Compound & Case & Method & Remark & Result \\
\hline
a parallel bilayer of PtSe2 on HfS2 midway between AbC AbC and AbC BcA stacking & sites lettered from the bottom, anions in capitals, strained to a common lattice & optB86b-vdW & not checked against measurements; sensitive to the choice of valence shells & ΔE relative to AbC AbC stacking 24.48 meV per unit cell; van der Waals gap (distance between facing atomic planes) 3.127 Å \\
parallel bilayer of PtS2 in AbC CaB stacking & sites lettered from the bottom, anions in capitals & optB86b-vdW & not checked against measurements; sensitive to the choice of valence shells & ΔE relative to AbC AbC stacking 123.30 meV per unit cell; van der Waals gap (distance between facing atomic planes) 3.618 Å \\
parallel-stacked SnSe$_2$ (top)/HfSe$_2$ (bottom) bilayer in the AbC BcA configuration & sites lettered from the bottom, anions in capitals, strained to a common lattice & RPA@PBEsol on r2SCAN+rVV10 geometries & not checked against measurements; sensitive to the layer spacing, which this method didn't relax & ΔE relative to AbC AbC stacking 13.13 meV per unit cell \\
a parallel bilayer of HfSe2 on ZrSe2 in AbC BcA stacking & sites lettered from the bottom, anions in capitals, strained to a common lattice & optB86b-vdW & not checked against measurements; sensitive to the choice of valence shells & ΔE relative to AbC AbC stacking 34.88 meV per unit cell; van der Waals gap (distance between facing atomic planes) 3.182 Å \\